Calculated properties

Within PBEsol on r2SCAN geometries, one impact of a neutral 25 eV Ar atom on Ru(0001) surface, bare before 15.9 O per nm² were added (normal incidence, impact parameter 0.79 Å to O (1.2 Å above the top) and 0.77 Å to Ru (at the top), slab at 0 K, at the instant of peak force on the projectile) (remark: not checked against measurements; one trajectory, not a mean) is found to have an E_pot relative to the resting slab plus the isolated projectile of 16.48 eV.

Within r2SCAN, one impact of a neutral 5 eV Cl atom on rearranged form of bare β-Si3N4(0001) (incident along the normal, on a line that passes 1.78 Å from N 0.8 Å below the top and 0.46 Å from Si 1.9 Å below the top, slab at 0 K, at the moment of the greatest force on the projectile) (remark: not checked against measurements; one trajectory, not a mean) is found to have an E_pot relative to the resting slab plus the isolated projectile of 2.92 eV.